DFT results

crystal	symmetry	functional	result
intermetallic La3NiIr2Zn3	P-62m, No. 189	r²SCAN	electrons per atom (filled shells, Ir 5d) 8.1; band centre from the Fermi level (filled shells, Ir 5d) -2.41 eV; electrons per atom (filled shells, Zn 3d) 10; band centre from the Fermi level (filled shells, Zn 3d) -7.26 eV
RbHg2TcBr8	P-1	r2SCAN+rVV10	electrons per atom (filled shells, Rb 4p) 6.0; band centre from the valence band top (filled shells, Rb 4p) -10.76 eV; electrons per atom (filled shells, Hg 5d) 10; band centre from the valence band top (filled shells, Hg 5d) -6.78 eV; electrons per atom (filled shells, Tc 4d) 5.6; band centre from the valence band top (filled shells, Tc 4d) -2.75 eV